Within OFR2, RuWV$_{4}$ (P4/mmm) (remark: doubtful: it includes the strain energy of another functional's geometry) is found to have an E$_{f}$ of -0.2 eV atom⁻¹.
Within PET-OMat-S (machine-learned potential), Au$_{3}$AgCsRbP$_{2}$ (Cm) is found to have an E$_{f}$ of -0.4 eV atom⁻¹.
Sc$_{3}$ZrY$_{4}$P$_{4}$ (C2/m) was studied in GGA-PBEsol, where its E$_{f}$ equals -1.1 eV atom⁻¹.
MgSeO$_{4}$ (I$\bar{4}$) was studied in DFT-LDA (remark: doubtful: it includes the strain energy of another functional's geometry), where its E$_{f}$ equals -1.6 eV atom⁻¹. Measurements on MgSeO4 (phase not stated) find a formation enthalpy of -968.51 kJ/mol, or -1.673 eV/atom (298 K).